Simulation summary

Calculations on a near-interface O vacancy in HfO2/SiO2/strained Si0.75Ge0.25(001) (in-plane lattice constant of Si) (2.2 Å into the amorphous SiO2 from interface 1, the upper (001) face of Si0.75Ge0.25 against SiO2, at a site bonded to 2 Si, Fermi level at the VBM of Si0.75Ge0.25, against O2 molecules) with hybrid DFT (HSE06) (remark: one site in one model; not checked against measurements) yield a formation energy (charge 0) of 5.47 eV.
Calculations on a free-standing wire, 1.97 nm across and running along [111], of Nb in Im-3m (48 atoms/cell, 300 K, I ∥ wire axis) with DFT (r2SCAN) (remark: not checked against measurements; the k-mesh may miscount a channel) yield a ballistic conductance of 33.6 G₀, a ballistic conductance per cross-sectional area of 0.853 ×10¹⁵ S/m², a ratio to the bulk's ballistic conductance per area of 0.461 and a ratio to the bulk's conductivity (at the same constant relaxation time) of 0.266.
With rev-vdW-DF2, we obtain for the band of the antisymmetric C-H stretch of CH3 bonded to C (4 modes per cell) at the reacting site after the step O-H* + O-Hf(NEtMe)3* → (O)2Hf(NEtMe)2* + HNEtMe (earlier: Hf(NEtMe)4 binds at O-H and loses NEtMe as HNEtMe) on a-SiO2 (4.1 OH/nm²) (simulation cell of 1.5 nm²) (remark: such values missed their lab check in r2SCAN+rVV10; one small patch, and a learned potential made the glass; the product may have lower forms) a harmonic wavenumber (intensity-weighted mean) of 3013 cm-1.
Calculations on an interfacial Si vacancy (V_Si) at SiO2/Si(001), model 3 (3.4 Å on the silicon side of interface no. 1) with hybrid DFT (HSE06) (remark: one site in one model; shallow levels aren't counted; a nearby site is lower; a lower state of another sort isn't counted; includes a wider rearrangement of the stack) yield a stable charge with the Fermi level at the VBM of Si of 0.00 e and a stable charge with the Fermi level at the CBM of Si of -1 e.
With harmonic transition-state theory on rev-vdW-DF2, we obtain for O2_ads → 2 O_ads on Ru(0001) (preadsorbed Cp, 1.9 nm⁻²) (A = 1.59 nm²) (remark: this method missed its lab check on clean surfaces' barriers; the saddle is mainly another motion than the bond's breaking) a log10 of the backward rate constant in s⁻¹ (300 °C, per site at unit coverages) of -19.7.
With transition-state theory on optB88-vdW//r2SCAN+rVV10, we obtain for the reaction benzaldehyde → C7H5O* + H* (by C-H scission) on bare copper(111) (0.88 nm² surface unit cell, gas-phase pressure of 10 Pa) (remark: r2SCAN+rVV10 missed its lab check on sticking probabilities) a Arrhenius activation energy of the reaction from the adsorbed state (250 °C) of 0.65 eV, a log10 of the rate constant of the reaction from the adsorbed state in s⁻¹ (250 °C) of 7.8, a log10 of the reverse rate constant in s⁻¹ (250 °C) of 10.0 and a log10 of the reaction probability per collision (250 °C) of -6.5.
Calculations on the aqueous cleavage of the Si-Sb bond of SiH2(OH)-SbH2 (a cluster model of antimony-doped silicon) by HF2⁻ (with 3 extra explicit water molecules and 1 M etchant, via an associative route) with PBE0-D3(BJ)/SMD//B3LYP-D4 (remark: this method missed its lab check; in ωB97M-V/SMD it lies below a neighboring minimum, so is no barrier from that side) yield a Gibbs energy of the second transition state relative to the separated reactants (Si-Sb breaks and H transfer, 25 °C) of 32.7 kJ/mol.
Calculations on the band of the torsion of OH bonded to Si (mixed with the motion of the slab's own bonds; 7 modes per cell) on OH-terminated 4H-SiC(0001) (one OH per surface Si atom) (simulation cell of 1.0 nm²) with DFT-PBEsol (remark: not checked against measurements; an idealized termination; less sure, as it couples to atoms that were held) yield an infrared intensity (per cell, field normal to the surface) of 0.0 km/mol.
Calculations on dissociative electron attachment to gas-phase WH2 yielding H⁻ and WH with ωB97M-V//ωB97X-D3(BJ) (remark: not checked against measurements) yield a thermochemical threshold energy at 0 K of 2.15 eV.
Calculations on an N atom (in C2H6N; bonded to 2 C, and to 2 Mo of the surface) of the adsorbed product of the step Ti(NMe2)4 → Ti(NMe2)3* + NMe2* on clean (110) surface of molybdenum (θ = 0.89 nm⁻²) with r2SCAN ΔSCF on r2SCAN+rVV10 geometries (remark: not checked against measurements; the product may have lower forms) yield a core-level N 1s binding-energy shift (relative to N bonded to 2 C and Ti in gaseous Ti(NMe2)4, after adding the adsorbate-free surface's work function) of 0.29 eV, an initial-state part of the N 1s shift (relative to N bonded to 2 C and Ti in gaseous Ti(NMe2)4, after adding the adsorbate-free surface's work function) of 2.46 eV and a final-state (screening) part of the N 1s shift (relative to N bonded to 2 C and Ti in gaseous Ti(NMe2)4, after adding the adsorbate-free surface's work function) of -2.17 eV.
Calculations on the oxidation of the Si-H bond in the SiGe cluster model Si(GeH3)F2-H by aqueous peracetic acid (1 M etchant, +3 explicit H2O, multi-step oxidation) with ωB97M-V/SMD//B3LYP-D4 (remark: this method missed its lab check) yield an electronic energy of the reactant complex relative to the separated reactants of -31.9 kJ/mol, an electronic energy of the first transition state relative to the separated reactants (Si-O forms and H transfer) of -19.8 kJ/mol, an electronic energy of the intermediate relative to the separated reactants (adduct) of -27.0 kJ/mol, an electronic energy of the second transition state relative to the separated reactants (H-O forms, Si-H breaks, O-O breaks and H transfer) of 20.0 kJ/mol and an electronic energy of the product complex relative to the separated reactants of -504.4 kJ/mol.
With HSE06 on r2SCAN geometries, we obtain for the 24 Ga atoms in InGaZnO4 in a low-density amorphous state at 5.53 g/cm³ (defect-free quenched configuration #4) (remark: such values missed their lab check; a learned potential made the glass) a mean size of the quadrupole coupling C_Q of ⁷¹Ga (over all) of 15.1 MHz and a mean size of the quadrupole coupling C_Q of ⁷¹Ga (over the 22 bonded to 4 O) of 15.8 MHz.
Calculations on a V_O–N complex near the a-Al2O3/bixbyite In2O3(001) interface (d_int = 0.1 Å (in a-Al2O3, from interface #1)) with DFT (r2SCAN) (remark: one site in one model; one charge is only metastable; includes a wider rearrangement of the stack; the same calculation in HSE06 missed its lab check) yield a transition level above valence band of bixbyite In2O3 (+2/+1) of 2.09 eV.
Calculations on MoO2Cl2 adsorbed on a full inhibitor layer of trimethoxy(phenyl)silane (bound by SiPh(OMe)3 → SiC8H11O2* + CH3O*; 1.1 per nm²), less one molecule per cell, on clean TiN(100) (supercell area of 1.78 nm²) with transition-state theory on rev-vdW-DF2//r2SCAN+rVV10 (remark: not checked against measurements; with estimated vibrations) yield a Arrhenius activation energy of molecular desorption (400 °C) of 4.33 eV, a log10 of the rate constant of molecular desorption in s⁻¹ (250 °C) of -22.6, a log10 of the rate constant of molecular desorption in s⁻¹ (400 °C) of -13.3 and a log10 of the rate constant of molecular desorption in s⁻¹ (550 °C) of -7.4.
With LDA on r2SCAN+rVV10 geometries, we obtain for a free-standing (001) slab of polar orthorhombic (Pca21) HfO2 with 6 cation layers (c polar, 52 Å² 1×2 cell, 2 × (OH⁻ on the P+ surface, H⁺ on the P− surface), 1 Mg replacing Hf in the outermost cation layer at P+, 1 oxygen vacancy per cell) (remark: the same calculation in r2SCAN+rVV10 missed its lab check; the doped film is only metastable with the dopants in the middle) a segregation energy from the film's middle (negative if favorable) of -0.415 eV per Mg.
With ωB97M-V//r2SCAN+rVV10 with a CCSD(T) cluster correction, we obtain for the reaction SiH4(g) + Cl* → H* + SiH3Cl(g) (exchange with a surface group; the two bonds swap partners) at a surface Ge atom next to Si on (2×1) phase of Cl-covered Si(001) (surface supercell of 2.36 nm²) (remark: not checked against measurements; other bonds change too) a reaction energy (from the separated reactants to the separated products) of -0.28 eV and a reaction energy (from the separated reactants to the adsorbed products, before desorption) of -0.31 eV.
With DFT (r2SCAN), we obtain for an O atom (bonded to 1 In and 3 Zn; 3.25 Å from the defect) at interstitial H (charge -1; as a hydroxyl; nearest metals Zn at 2.4 Å, Ga at 2.5 Å, Zn at 3.0 Å, In at 3.2 Å and Ga at 3.3 Å) in a-In–Ga–Zn–O with cation ratio In:Ga:Zn = 4:2:3 (remark: such values missed their lab check; a learned potential made the glass; it may ionize in a larger cell; metals trap two of the electrons, and in HSE06 such forms are almost never as stable as charge +1; includes a lasting rearrangement of the glass; the sign means little, as η is near 1) a quadrupole coupling C_Q of ¹⁷O of -1.77 MHz and a field-gradient asymmetry η of 1.
With B2GP-PLYP-D3(BJ)//ωB97X-D3(BJ), we obtain for the gas-phase dissociation Si(OMe)3(OCH2CF3) → Si(OMe)2(OCH2CF3) + OCH3 (remark: not checked against measurements) a bond dissociation energy at 0 K of 5.34 eV.
With hybrid DFT (HSE06), we obtain for N on the O site (N_O) in monoclinic HfO2 in P2_1/c (3-coordinate O site, mean O–Hf bond length 2.08 Å, spin-only moments 0 μB (charge +3) and 1 μB (charge +2), charge +3 in a higher-lying local minimum) (remark: one charge is never the lowest (negative U); a lower electronic state was found; the host itself traps this carrier about as well) a transition level above valence band (+3/+2) of 0.46 eV and a transition level below conduction band (+3/+2) of 5.26 eV.
Calculations on an isolated neutral He–Pb atom pair (lowest-lying state found, measured from the free-atom dissociation limit) with scalar-relativistic MP2 (remark: not checked against measurements; lacks spin-orbit coupling, which matters here) yield an interaction energy (0.6 Å apart) of 169.2 eV, an interaction energy (0.7 Å apart) of 104.3 eV, an interaction energy (0.8 Å apart) of 66.42 eV, an interaction energy (0.9 Å apart) of 42.92 eV, an interaction energy (1 Å apart) of 27.95 eV and an interaction energy (1.1 Å apart) of 18.34 eV.
Calculations on the reaction AsH* → As* + H* (decomposition of an adsorbed fragment; the group's H moves to a surface Si atom that is three or more bonds from its site) bridging neighbouring atoms of two dimers in one row (Si and Si) on clean Si(001)-(2×1) apart from the reaction site (surface supercell of 2.36 nm²) with transition-state theory on RPBE//r2SCAN+rVV10 (remark: r2SCAN+rVV10 missed its lab check on barriers; the path was followed in a higher electronic state; the reference surface relaxed to a lower form) yield a log10 of the rate constant of crossing the barrier in s⁻¹ (400 °C) of 4.9, a log10 of the rate constant of crossing the barrier in s⁻¹ (600 °C) of 6.8, a log10 of the rate constant of crossing the barrier in s⁻¹ (800 °C) of 8.1 and a log10 of the rate constant of crossing the barrier in s⁻¹ (1000 °C) of 8.9.
With r2SCAN on r2SCAN+rVV10 geometries, we obtain for a surface N atom (bonded to 2 H and Si, and to Hf of the adsorbate; 0.1 Å above the adsorbate-free surface's top heavy atom; one of 3 alike) beside the adsorbed product of the step Hf-N-H* + Ti(NMe2)4 → Hf-N-Ti(NMe2)3* + HNMe2 (earlier: HfCl4 binds at N-H and loses Cl as HCl, then NH3 replaces the grafted group's Cl with NH2, releasing HCl (three times)) on β-Si3N4(0001) surface with 6.0 NH2 and 6.0 NH groups per nm² (θ = 0.67 nm⁻²) (remark: the product may have lower forms) a Bader charge of N (ground state) of -1.62 e, a Bader charge of N (with the core hole, counting its charge) of -1.45 e and a range of the initial-state N 1s shifts over the like atoms (highest less lowest) of 0.15 eV.
Calculations on the gas-phase reaction ZrF4 → ZrF3 + F with a collision-limit estimate on PBE0-D3(BJ) with Lindemann falloff (remark: not checked against measurements) yield a log10 of an upper bound on the rate constant in s⁻¹ (300 °C, in 100 Pa of N2) of -40.7.
With DFT-PBEsol, we obtain for wurtzite AlN with In on 8.33% of the cation sites ((0001) film at 0% biaxial strain, one quasi-random Al44In4N48 cell, single domain) (remark: the same calculation in r2SCAN+rVV10 missed its lab check) a piezoelectric constant d33,f of a clamped film (along its normal) of 4.32 pm/V.
With hybrid DFT (HSE06), we obtain for Ga-doped wurtzite Al0.83Sc0.17N with Ga on 50% of cation sites (stress-free, Ga24Al16Sc8N48 SQS supercell, one configuration, monodomain) (remark: not checked against measurements) a piezoelectric constant e33 of 1.41 C/m², a piezoelectric constant e31 of -0.55 C/m², a piezoelectric constant e15 of -0.29 C/m² and a piezoelectric constant e31,f of a clamped film of -1.08 C/m².
Calculations on gaseous Si(SiH3)Cl⁺ (doublet, cation of: chloro(silyl)silicon) with ωB97X-D3(BJ) yield a zero-point energy of 0.719 eV, a lowest harmonic wavenumber of 53 cm-1 and a highest harmonic wavenumber of 2338 cm-1.
With r2SCAN+rVV10, we obtain for an M-phase (P21/c) Hf0.5Zr0.5O2 (010) film with 6 layers of metal ions and vacuum on both sides (strained -1.5% along both in-plane axes, Hf and Zr on alternating atomic planes, nothing adsorbed) (remark: the same calculation in HSE06 missed its lab check; the k-mesh can miss a band edge) an ionisation energy (from the bulk band edge, face with the higher vacuum level) of 8.35 eV and an ionisation energy (from the bulk band edge, face with the lower vacuum level) of 8.32 eV.
With rev-vdW-DF2, we obtain for AlBr3 adsorbed on Al/Sc-terminated Al3Sc(111) (remark: this method missed its lab check on binding energies) a harmonic free energy of adsorption at 10 Pa (200 °C) of -0.79 eV, a harmonic free energy of adsorption at 10 Pa (300 °C) of -0.54 eV and a harmonic free energy of adsorption at 10 Pa (400 °C) of -0.29 eV.
With RPBE on r2SCAN+rVV10 geometries, we obtain for an MFM capacitor at 0 V (ferroelectric: Pca21 ZrO2 (111), both electrodes: Si-terminated NiSi2 (111)) (6 cation layers thick, fluorite-type NiSi2 strained to match the film, abrupt interfaces, single domain, polarization relative to cubic fluorite) (remark: not checked against measurements; the electrode is strained by up to 5.6%) an out-of-plane electric field in the film (negative if it opposes the polarization) of 2.5 MV/cm.
With ωB97M-V//ωB97X-D3(BJ), we obtain for the gas-phase dissociation CHFBrI → CHFBr + I (remark: not checked against measurements) a bond dissociation energy at 0 K of 2.04 eV.
With transition-state theory on rev-vdW-DF2//r2SCAN+rVV10, we obtain for the reaction C5H15N2Si* + H* → CH4 + C4H12N2Si* at a full inhibitor layer of tris(dimethylamino)(methyl)silane (bound by SiMe(NMe2)3 + H* → SiC5H15N2* + C2H7N; 1.8 per nm²) on amorphous Al2O3 surface with an OH density of 7.2 nm⁻² (supercell area of 1.11 nm²) (remark: r2SCAN+rVV10 missed its lab check on layers' densities and losses; one patch of a glass that a learned potential made; the slab has a lower form; with estimated vibrations) a log10 of the rate constant of the forward reaction in s⁻¹ (250 °C) of -0.4.
With rev-vdW-DF2, we obtain for Ti(C6H6) adsorbed on C49 TiSi2(021) with Si termination (a < c < b setting) (remark: this method missed its lab check) a formation energy (against Ti(s), CH4(g) and H2(g)) of 3.71 eV.